DFT results

compound	method	remark	Hf–V pair migration energy along [1-20] (Rh sites) [eV]	Em^[001] (Hf interstitial/interstitialcy) [eV]
Hf migration along the Σ5 (210)[001] symmetric tilt grain boundary in fcc Rh	RPBE	the same calculation in r2SCAN missed its lab check	2.00	1.58